First-principles data

compound	system	theory	remark	result
amorphous indium-zinc oxide (5:1 In:Zn)	H atom (neighbours Zn at 1.70 Å (which has 4 O), In at 2.41 Å (4 O); nearest O at 2.34 and 2.62 Å) at an O vacancy holding two H (charge +1; as two H on metals; the missing O was bonded to 3 In; nearest metals In at 2.1 Å, In at 2.1 Å, In at 2.2 Å, Zn at 3.3 Å and Zn at 3.4 Å)	r2SCAN meta-GGA	a learned potential made the glass; the structure isn't a minimum in HSE06; this form is never the stable one in HSE06	N_s↑ − N_s↓ in the atom's PAW sphere 0.178 electrons
amorphous InGaZnO4 of low density (5.53 g/cm³)	In atom (neighbours O at 2.05, 2.07, 2.08, 2.15 and 2.44 Å; nearest metal Zn at 3.00 Å; 4.94 Å from the defect) at an O vacancy (charge +1; the missing O was bonded to 1 In, 1 Ga and 1 Zn; nearest metals Ga at 1.7 Å, Zn at 1.9 Å, In at 2.3 Å, Ga at 2.8 Å and Ga at 3.3 Å)	LAK on r2SCAN geometries	a learned potential made the glass; this form is never the stable one in HSE06	N_s↑ − N_s↓ in the atom's PAW sphere 0.003 electrons; l = 1 projected spin population in the atom's PAW augmentation sphere 0.004 electrons; l = 2 spin population in the atom's PAW augmentation sphere 0.001 electrons
amorphous Ga2O3	H atom (no metal; nearest O at 2.23 and 2.35 Å) with the most spin in its sphere at interstitial H (charge 0; as unbonded H; nearest metals Ga at 2.4 Å, Ga at 2.7 Å, Ga at 2.8 Å, Ga at 2.9 Å and Ga at 3.0 Å)	LAK on r2SCAN geometries	a learned potential made the glass; this form is never the stable one in HSE06	N_s↑ − N_s↓ in the atom's PAW sphere 0.356 electrons
a-In–Ga–Zn–O with cation ratio In:Ga:Zn = 2:1:3	O atom (neighbours Ga at 1.97 Å (which has 4 O), Zn at 1.98 Å (3 O), Zn at 1.98 Å (4 O), Zn at 2.06 Å (4 O); 2.48 Å from the defect) at an O vacancy (charge +1; the missing O was bonded to 2 In, 1 Ga and 1 Zn; nearest metals In at 1.9 Å, Zn at 2.2 Å, Ga at 2.3 Å, In at 2.8 Å and Zn at 3.7 Å)	HSE06 on r2SCAN geometries	a learned potential made the glass; this form is never the stable one in HSE06	N_s↑ − N_s↓ in the atom's PAW sphere 0.005 electrons; l = 1 projected spin population in the atom's PAW augmentation sphere 0.041 electrons
amorphous Ga-Zn oxide (Ga:Zn = 2:1)	Zn atom (neighbours O at 1.86, 1.86 and 1.92 Å; H at 1.68 Å; nearest metal Zn at 3.08 Å; 1.68 Å from the defect) at interstitial H (charge 0; as H on metal; nearest metals Zn at 1.7 Å, Zn at 2.8 Å, Ga at 3.2 Å, Ga at 3.3 Å and Ga at 3.4 Å)	r2SCAN meta-GGA	a learned potential made the glass; this form is never the stable one in HSE06	N_s↑ − N_s↓ in the atom's PAW sphere -0.017 electrons; l = 1 projected spin population in the atom's PAW augmentation sphere 0.032 electrons; l = 2 spin population in the atom's PAW augmentation sphere 0.093 electrons
a-In–Ga–Zn–O with cation ratio In:Ga:Zn = 1:2:1	Ga atom (neighbours O at 1.81, 1.84, 1.85 and 1.87 Å; nearest metal Zn at 3.07 Å; 2.66 Å from the defect) at interstitial H (charge 0; as H on metal; nearest metals Ga at 1.7 Å, Ga at 2.7 Å, In at 2.9 Å, Ga at 3.0 Å and Ga at 3.1 Å)	HSE06 on r2SCAN geometries	a learned potential made the glass; this form is never the stable one in HSE06	N_s↑ − N_s↓ in the atom's PAW sphere -0.002 electrons; l = 1 projected spin population in the atom's PAW augmentation sphere -0.003 electrons; l = 2 spin population in the atom's PAW augmentation sphere 0.000 electrons
a-In–Ga–Zn–O with cation ratio In:Ga:Zn = 1:4:1	Ga atom (neighbours O at 1.86, 1.86, 1.86 and 2.02 Å; nearest metal Zn at 2.75 Å; 1.96 Å from the defect) at an O vacancy (charge +1; the missing O was bonded to 3 Ga and 1 Zn; nearest metals Ga at 1.7 Å, Ga at 2.0 Å, Ga at 2.4 Å, Zn at 2.6 Å and Ga at 3.6 Å)	r2SCAN meta-GGA	a learned potential made the glass; this form is never the stable one in HSE06	N_s↑ − N_s↓ in the atom's PAW sphere 0.016 electrons; l = 1 projected spin population in the atom's PAW augmentation sphere 0.024 electrons; l = 2 spin population in the atom's PAW augmentation sphere 0.011 electrons
a-In–Ga–Zn–O with cation ratio In:Ga:Zn = 1:3:2	Zn atom (neighbours O at 1.89, 2.03, 2.05 and 2.08 Å; nearest metal Ga at 3.01 Å; 4.73 Å from the defect) at an O vacancy (charge +1; the missing O was bonded to 3 Ga; nearest metals Ga at 1.7 Å, Ga at 1.7 Å, Zn at 3.1 Å, Ga at 3.3 Å and Zn at 3.3 Å)	LAK on r2SCAN geometries	a learned potential made the glass; this form is never the stable one in HSE06	N_s↑ − N_s↓ in the atom's PAW sphere 0.003 electrons; l = 1 projected spin population in the atom's PAW augmentation sphere 0.002 electrons; l = 2 spin population in the atom's PAW augmentation sphere 0.001 electrons
amorphous gallium-zinc oxide (1:5 Ga:Zn)	Zn atom (neighbours O at 1.93, 1.98, 2.02 and 2.07 Å; nearest metal Zn at 2.77 Å; 5.26 Å from the defect) at an O vacancy (charge +1; the missing O was bonded to 4 Zn; nearest metals Zn at 1.7 Å, Zn at 1.9 Å, Zn at 2.1 Å, Zn at 2.5 Å and Zn at 3.4 Å)	LAK on r2SCAN geometries	a learned potential made the glass; this form is never the stable one in HSE06	N_s↑ − N_s↓ in the atom's PAW sphere 0.001 electrons; l = 1 projected spin population in the atom's PAW augmentation sphere 0.002 electrons; l = 2 spin population in the atom's PAW augmentation sphere 0.001 electrons
amorphous Ga-Zn oxide (Ga:Zn = 1:2)	O atom (neighbours Ga at 1.87 Å (which has 3 O), Zn at 1.94 Å (5 O), Zn at 2.02 Å (4 O), Zn at 2.32 Å (4 O); 2.11 Å from the defect) at an O vacancy holding one H (charge 0; as H on metal; the missing O was bonded to 1 Ga and 2 Zn; nearest metals Zn at 1.4 Å, Zn at 2.0 Å, Ga at 2.6 Å, Ga at 3.2 Å and Zn at 3.5 Å)	r2SCAN meta-GGA	a learned potential made the glass; this form is never the stable one in HSE06	N_s↑ − N_s↓ in the atom's PAW sphere 0.003 electrons; l = 1 projected spin population in the atom's PAW augmentation sphere 0.065 electrons
a-In–Ga–Zn–O with cation ratio In:Ga:Zn = 3:1:2	In atom (neighbours O at 2.00, 2.08, 2.23, 2.24 and 2.25 Å; nearest metal Zn at 3.13 Å; 2.74 Å from the defect) at interstitial H (charge 0; as H on metal; nearest metals Zn at 1.7 Å, Zn at 1.9 Å, In at 2.7 Å, Ga at 3.1 Å and In at 3.3 Å)	LAK on r2SCAN geometries	a learned potential made the glass; the structure isn't a minimum in HSE06; this form is never the stable one in HSE06	N_s↑ − N_s↓ in the atom's PAW sphere -0.002 electrons; l = 1 projected spin population in the atom's PAW augmentation sphere -0.003 electrons; l = 2 spin population in the atom's PAW augmentation sphere 0.000 electrons
amorphous gallium-zinc oxide (1:1 Ga:Zn)	Ga atom (neighbours O at 1.82, 1.83, 1.84 and 2.10 Å; nearest metal Ga at 2.83 Å; 2.32 Å from the defect) at an O vacancy (charge +1; the missing O was bonded to 3 Ga; nearest metals Ga at 1.9 Å, Ga at 2.3 Å, Zn at 2.8 Å, Ga at 3.0 Å and Zn at 3.4 Å)	r2SCAN meta-GGA	a learned potential made the glass; this form is never the stable one in HSE06	N_s↑ − N_s↓ in the atom's PAW sphere 0.003 electrons; l = 1 projected spin population in the atom's PAW augmentation sphere 0.004 electrons; l = 2 spin population in the atom's PAW augmentation sphere 0.002 electrons
a-In–Ga–Zn–O with cation ratio In:Ga:Zn = 4:2:3	Zn atom (neighbours O at 1.90, 1.90 and 2.07 Å; nearest metal In at 2.89 Å; 2.14 Å from the defect) at an O vacancy (charge +1; the missing O was bonded to 1 In, 1 Ga and 1 Zn; nearest metals In at 1.5 Å, Zn at 2.1 Å, Zn at 2.8 Å, Ga at 3.2 Å and Ga at 3.4 Å)	r2SCAN meta-GGA	a learned potential made the glass; this form is never the stable one in HSE06	N_s↑ − N_s↓ in the atom's PAW sphere 0.012 electrons; l = 1 projected spin population in the atom's PAW augmentation sphere 0.019 electrons; l = 2 spin population in the atom's PAW augmentation sphere 0.011 electrons
a-In–Ga–Zn–O with cation ratio In:Ga:Zn = 2:3:1	In atom (neighbours O at 2.10, 2.15, 2.20, 2.21, 2.21 and 2.31 Å; nearest metal Ga at 2.88 Å; 4.53 Å from the defect) at an O vacancy (charge +1; the missing O was bonded to 2 In and 1 Ga; nearest metals Ga at 1.6 Å, In at 2.5 Å, In at 2.6 Å, Zn at 2.9 Å and Ga at 2.9 Å)	LAK on r2SCAN geometries	a learned potential made the glass; this form is never the stable one in HSE06	N_s↑ − N_s↓ in the atom's PAW sphere 0.002 electrons; l = 1 projected spin population in the atom's PAW augmentation sphere 0.001 electrons; l = 2 spin population in the atom's PAW augmentation sphere 0.000 electrons
amorphous In-Ga-Zn oxide (In:Ga:Zn = 5:1:6)	O atom (neighbours Zn at 1.92 Å (which has 4 O), Zn at 1.94 Å (4 O), In at 2.20 Å (4 O), In at 2.30 Å (6 O); 2.79 Å from the defect) at an O vacancy (charge +1; the missing O was bonded to 1 In, 1 Ga and 2 Zn; nearest metals Ga at 1.9 Å, In at 2.0 Å, Zn at 2.0 Å, Zn at 2.8 Å and Zn at 2.9 Å)	LAK on r2SCAN geometries	a learned potential made the glass; it may ionize in a larger cell; this form is never the stable one in HSE06	N_s↑ − N_s↓ in the atom's PAW sphere 0.004 electrons; l = 1 projected spin population in the atom's PAW augmentation sphere 0.043 electrons
amorphous indium-gallium oxide (1:5 In:Ga)	In atom (neighbours O at 2.08, 2.11, 2.18, 2.18 and 2.35 Å; H at 2.00 Å; nearest metal Ga at 3.08 Å; 2.0 Å from the defect) at an O vacancy holding two H (charge +1; as two H on metals; the missing O was bonded to 1 In and 3 Ga; nearest metals Ga at 2.1 Å, Ga at 2.3 Å, In at 2.3 Å, Ga at 2.9 Å and In at 3.6 Å)	LAK on r2SCAN geometries	a learned potential made the glass; the structure isn't a minimum in HSE06; this form is never the stable one in HSE06	N_s↑ − N_s↓ in the atom's PAW sphere 0.001 electrons; l = 1 projected spin population in the atom's PAW augmentation sphere 0.001 electrons; l = 2 spin population in the atom's PAW augmentation sphere 0.001 electrons